DFT results

loss of one Br atom from adsorbed MoO2Br2 to the Mo(110) surface, leaving MoO2Br* and Br*, at a bromine precoverage of 5.3 atoms per nm², periodic surface cell of 1.12 square nanometres; harmonic transition-state theory on optB88-vdW//rev-vdW-DF2 (remark: the same calculation in rev-vdW-DF2 missed its lab check on clean surfaces' barriers; the barrier may be too high, as the path starts above the reactants' lowest state; the layer rearranges into a higher form than its reference, and a lower one may exist; may be too fast, as any rise to the separated fragments isn't counted); log10 of the reaction probability per collision from the gas (300 °C, if the layer doesn't block it): 0.0